Computed values

HgZn₄Se₂STe₂ in R3m, no. 160
functional: Stillinger-Weber (force field)
volume: 25 Å³/atom

CuO (copper monoxide) in P4₂/mmc, no. 131, F at the O position, substitution level 1/16
functional: GGA-PBE
lattice constant a: 2.958 Å
lattice constant c: 5.181 Å
mean distance from the doped site to its 4 nearest neighbours: 2.092 Å
change in volume per atom: 1.199 %

InGa₃Se₂S₂ in P3m1, no. 156
functional: PBE+D3(BJ)
calculated widest gap near the Fermi level: 0.734 eV
calculated gap between filled and empty levels: 0.734 eV

B1 hafnium(III) nitride
functional: GGA-PBEsol
density of states within about 0.2 eV of the Fermi level: 0.298 states/eV per atom
mean Fermi velocity: 11.06 10⁵ m/s